[DFT-PBEsol] B3 Dy3 Na2 O10 (space group P1): largest longitudinal piezoelectric stress coefficient = 0.83 C/m², hydrostatic piezoelectric coefficient = 4.7 pC/N, largest coupling of a longitudinal thickness vibration = 3.4 %, largest coupling of a shear thickness vibration = 4.5 %, largest transverse coefficient e31,f of a clamped film = 0.86 C/m², largest harvesting figure e31,f²/ε = 6.2 GPa
[DFT-r2SCAN] Li2SO4·H2O (space group P21): largest longitudinal piezoelectric stress coefficient = 0.80 C/m², largest transverse coefficient e31,f of a clamped film = 0.46 C/m², least principal strain coefficient in a field along the polar axis = -2.2 pC/N, largest coupling of a shear thickness vibration = 6.5 %
[DFT-r2SCAN] Sr4Sb2O (space group I4mm): largest longitudinal piezoelectric stress coefficient = 3.09 C/m²